Compound; Symmetry; Theory; Average DOS within approximately ±0.4 eV of the Fermi level [states/eV per atom]
potassium strontium niobium oxide KSrNb2O6; Cmmm; DFT-r2SCAN; 0.184